First-principles data

Calculations on L12 TiCo3 (Pm-3m) with PBEsol+DMFT yield a largest lasting magnetic moment of any d shell in the paramagnetic regime of 0.375 Bohr magnetons, a largest instantaneous d-shell moment m_inst of 1.617 Bohr magnetons and a quasiparticle mass enhancement of 1.701. With PBEsol+DMFT, we obtain for Lu2PdAg (P4/mmm) a largest lasting magnetic moment of any d shell in the paramagnetic regime of 0.010 Bohr magnetons, a largest instantaneous d-shell moment m_inst of 0.769 Bohr magnetons and a quasiparticle mass enhancement of 1.004. With PBEsol+DMFT, we obtain for D019 Fe3Sn (+5.4% shear strain between [11-20] and [0001]) a largest lasting magnetic moment of any d shell in the paramagnetic regime of 1.911 Bohr magnetons and a largest instantaneous d-shell moment m_inst of 2.397 Bohr magnetons. Calculations on Fe4PtNi (Cmmm) with PBEsol+DMFT yield a largest lasting magnetic moment of any d shell in the paramagnetic regime of 1.920 Bohr magnetons, a largest instantaneous d-shell moment m_inst of 2.454 Bohr magnetons and a quasiparticle mass enhancement of 4.151. With PBEsol+DMFT, we obtain for TiTa2Ge2Si4 (C222) a largest lasting magnetic moment of any d shell in the paramagnetic regime of 0.099 Bohr magnetons, a largest instantaneous d-shell moment m_inst of 1.631 Bohr magnetons and a quasiparticle mass enhancement of 1.037. Calculations on CaRhCoP2 (I-4m2) (+1.5% shear strain between [110] and [001]) with PBEsol+DMFT yield a largest lasting magnetic moment of any d shell in the paramagnetic regime of 0.454 Bohr magnetons, a largest instantaneous d-shell moment m_inst of 1.427 Bohr magnetons and a quasiparticle mass enhancement of 1.584. Calculations on HfZr2NbN4 (Pmm2) with PBEsol+DMFT yield a largest lasting magnetic moment of any d shell in the paramagnetic regime of 0.091 Bohr magnetons, a largest instantaneous d-shell moment m_inst of 1.591 Bohr magnetons and a quasiparticle mass enhancement of 1.030. With PBEsol+DMFT, we obtain for Ni5As (Cmmm) a largest lasting magnetic moment of any d shell in the paramagnetic regime of 0.176 Bohr magnetons, a largest instantaneous d-shell moment m_inst of 1.019 Bohr magnetons and a quasiparticle mass enhancement of 1.747. Calculations on Cu2ZnO4 (I41/amd) with PBEsol+DMFT yield a largest lasting magnetic moment of any d shell in the paramagnetic regime of 0.020 Bohr magnetons and a largest instantaneous d-shell moment m_inst of 0.834 Bohr magnetons. Calculations on MnFeNiGa (F-43m) (at 5 GPa) with PBEsol+DMFT yield a largest lasting magnetic moment of any d shell in the paramagnetic regime of 3.078 Bohr magnetons and a largest instantaneous d-shell moment m_inst of 3.343 Bohr magnetons. Calculations on Zr2Nb2SnGe (Cmcm) with PBEsol+DMFT yield a largest lasting magnetic moment of any d shell in the paramagnetic regime of 0.079 Bohr magnetons, a largest instantaneous d-shell moment m_inst of 1.718 Bohr magnetons and a quasiparticle mass enhancement of 1.054. With PBEsol+DMFT, we obtain for Zr2TiAg (P42/mmc) a largest lasting magnetic moment of any d shell in the paramagnetic regime of 0.450 Bohr magnetons, a largest instantaneous d-shell moment m_inst of 1.710 Bohr magnetons and a quasiparticle mass enhancement of 1.208. Calculations on AlVO4 (P2/c) (at 3 GPa) with PBEsol+DMFT yield a largest lasting magnetic moment of any d shell in the paramagnetic regime of 0.000 Bohr magnetons and a largest instantaneous d-shell moment m_inst of 1.441 Bohr magnetons. With PBEsol+DMFT, we obtain for TiIrCdAl (F-43m) a largest lasting magnetic moment of any d shell in the paramagnetic regime of 0.070 Bohr magnetons and a largest instantaneous d-shell moment m_inst of 1.627 Bohr magnetons. Calculations on Ca2Co2BSi (C2/m) with PBEsol+DMFT yield a largest lasting magnetic moment of any d shell in the paramagnetic regime of 0.132 Bohr magnetons, a largest instantaneous d-shell moment m_inst of 1.350 Bohr magnetons and a quasiparticle mass enhancement of 1.220. With PBEsol+DMFT, we obtain for CrPbS2 (R-3m) a largest lasting magnetic moment of any d shell in the paramagnetic regime of 3.005 Bohr magnetons and a largest instantaneous d-shell moment m_inst of 3.243 Bohr magnetons. Calculations on Fe4CoGa (P4/mmm) with PBEsol+DMFT yield a largest lasting magnetic moment of any d shell in the paramagnetic regime of 2.336 Bohr magnetons and a largest instantaneous d-shell moment m_inst of 2.640 Bohr magnetons. With PBEsol+DMFT, we obtain for PdAu3 (I4/mmm) a largest lasting magnetic moment of any d shell in the paramagnetic regime of 0.008 Bohr magnetons, a largest instantaneous d-shell moment m_inst of 0.622 Bohr magnetons and a quasiparticle mass enhancement of 1.013. With PBEsol+DMFT, we obtain for Rh2Ga2Ge (P-3m1) a largest lasting magnetic moment of any d shell in the paramagnetic regime of 0.065 Bohr magnetons, a largest instantaneous d-shell moment m_inst of 1.167 Bohr magnetons and a quasiparticle mass enhancement of 1.062. With PBEsol+DMFT, we obtain for Zr2MnFeRu4 (I4/mmm) a largest lasting magnetic moment of any d shell in the paramagnetic regime of 3.566 Bohr magnetons and a largest instantaneous d-shell moment m_inst of 3.744 Bohr magnetons. Calculations on SrIrNiP2 (I-4m2) (on the lattice of CaIrNiP2) with PBEsol+DMFT yield a largest lasting magnetic moment of any d shell in the paramagnetic regime of 0.126 Bohr magnetons, a largest instantaneous d-shell moment m_inst of 0.971 Bohr magnetons and a quasiparticle mass enhancement of 1.155. With PBEsol+DMFT, we obtain for Ti2AuAg3 (P4mm) a largest lasting magnetic moment of any d shell in the paramagnetic regime of 0.575 Bohr magnetons, a largest instantaneous d-shell moment m_inst of 1.763 Bohr magnetons and a quasiparticle mass enhancement of 1.655. Calculations on WTiSi2 (P21/m) with PBEsol+DMFT yield a largest lasting magnetic moment of any d shell in the paramagnetic regime of 0.097 Bohr magnetons, a largest instantaneous d-shell moment m_inst of 1.630 Bohr magnetons and a quasiparticle mass enhancement of 1.073. Calculations on Mo2RhCu (Pmmm) with PBEsol+DMFT yield a largest lasting magnetic moment of any d shell in the paramagnetic regime of 0.124 Bohr magnetons, a largest instantaneous d-shell moment m_inst of 1.771 Bohr magnetons and a quasiparticle mass enhancement of 1.118.